{"formula": "GaSbO4", "sg": "P21212", "observed": "GaSbO4 (tetragonal, P42/mnm): density 6.54 g/cm³ (powder, experimental density)", "xc": "r2SCAN", "mass per unit volume [g/cm³]": 6.67, "signed distance to the hull of all other phases (positive above) [meV per atom]": 18, "cohesive energy [eV/atom]": 4.57}
{"formula": "NiPd7In2Al2", "sg": "Pm", "case": "(101) surface, no spin", "xc": "r2SCAN+rVV10", "E_surf [J/m^2]": 1.8}